Compound & Symmetry & Case & Theory & Remark & Result \\
\hline
Zr$_2$Ti$_2$BiSb & I4mm & - & LDA & - & density of states within about 0.2 eV of the Fermi energy 0.680 states/eV per atom \\
Ta$_2$AlC & R3m & - & SevenNet-l3i5 (machine-learned potential) & - & minimum optical phonon frequency ω$_{min}$ at the Γ point (imaginary modes negative) 114.0 cm^-1 \\
BaSrRu2Te2O12 & C2 & - & HISS & doubtful & conduction-band effective mass 3.73 m0 \\
HfFeNiSi$_2$ & I$\bar{4}$m2 & - & PET-OMat-S (machine-learned potential) & - & arithmetic mean of the Voigt and Reuss shear moduli 95.21 GPa; E$_{Hill}$ 244.4 GPa; elastic modulus C$_{11}$ 283.7 GPa; elastic modulus C$_{12}$ 139.6 GPa; elastic modulus C$_{13}$ 134.9 GPa; elastic modulus C$_{33}$ 306.3 GPa \\
Zr$_5$Sn$_3$ & P6$_3$/mcm & Sb-for-Sn substitution (Sb$_{\mathrm{Sn}}$), 1 out of 12 & PBEsol & - & substitution energy -0.39 eV \\
Mn$_2$AsSb(11$\bar{2}$0) surface & P$\bar{6}$m2 & 3.7 Å thick film & HSE06 & - & work function φ 4.79 eV \\
BaAgZn$_2$ & R$\bar{3}$m & - & r2SCAN & - & lattice parameter along the a axis 4.529 Å; lattice constant c 17.33 Å; mass density 6.083 g/cc; average nearest-neighbor distance 2.821 Å; shortest interatomic distance 2.652 Å \\
La$_6$Ge$_2$AsTe$_3$ & P$\bar{1}$ & neutral La vacancy (V$_{\mathrm{La}}$) (next to 1 As, 2 Ge and 3 Te), vs. pure elements, 36 atoms/cell & r²SCAN+D3(BJ)-ATM & doubtful: it includes the strain energy of another functional's geometry & defect formation energy 4.73 eV \\
SrCaNiZn & R3m & (11-20) surface, 8.3 Å film & HSE06 & doubtful: it includes the strain energy of another functional's geometry & surface energy γ 0.63 J/m² \\
Pb4Sn4Se2Te3S3 & Pm & - & PBEsol & - & mass density 6.950 g/cc; average nearest-neighbor distance 2.866 Å; lattice parameter along the a axis 7.506 Å; unit-cell edge length b 4.295 Å; lattice constant c 14.58 Å; conventional unit cell angle β 99.39 deg \\
Y$_5$Ir$_2$ & P$\bar{1}$ & Pd-for-Ir substitution (Pd$_{\mathrm{Ir}}$), 1 out of 8 & r²SCAN+SOC & - & density of states within about 0.4 eV of the Fermi energy 0.946 states/eV per atom \\
NiAl$_2$O$_4$ & I4$_1$/amd & H-for-O substitution (H$_{\mathrm{O}}$), 1 out of 16 & r2SCAN & - & density of states within about 0.4 eV of the Fermi energy 0.087 states/eV per atom; spin polarization P close to the Fermi level -100 %; total magnetization of the cell 7 μB; largest atomic spin magnetic moment 1.670 μB \\
PdSnSe$_3$ & P2$_1$/m & two-dimensional (2D) nanosheet, 1 layer thick & optB88-vdW & doubtful & work function φ 5.23 eV \\
AgBSe$_2$ & - & thin film exposing the (110) face, ~8 Å thick, indexed on the ordered crystal's axes, outermost Se replaced by S & HSE06 & - & ionization potential 6.07 eV \\
CoAl$_2$ & P4/mmm & neutral Co vacancy (V$_{\mathrm{Co}}$), 24 atoms per supercell & HSE12 & - & density of states within about 0.4 eV of the Fermi energy 0.258 states/eV per atom \\
Sc6Al2N & Fm-3m & - & HSE06 & - & mean atomic volume 19.4 Å³/atom \\